strontium lutetium oxide in Cmcm; r²SCAN; modulus of elasticity in shear 74 GPa; tensile modulus 188 GPa